formula	symmetry	system	method	²⁷Al quadrupolar coupling constant [MHz]	site spin magnetisation (Voronoi-cell integration) [electrons]
wurtzite AlN	P63mc, no. 186	defect pair of sulfur at the nitrogen position and a vacant nitrogen site, charge +1, spin 1/2, about C1 symmetry, nucleus: Al with 4 N at 1.88 to 1.89 Å, 6.02 Å from the atom with the most spin	DD-PBE0 on HSE06 geometries	2.30	0.007